tantala (space group Cmmm) (biaxial ε∥ = +2.4%, (010) plane) was studied in PBEsol, where its unit cell dimension a equals 3.938 Å, its cell parameter along the b axis equals 12.84 Å, its c equals 3.958 Å, its theoretical density equals 7.335 g/cm^3, its mean nearest-neighbour (NN) spacing equals 1.957 Å and its shortest O–neighbor distance in the first coordination shell equals 1.901 Å. When unstrained Ta2O5 (α (tetragonal)) is measured, the density is 8.37 g/cm³ (296 K).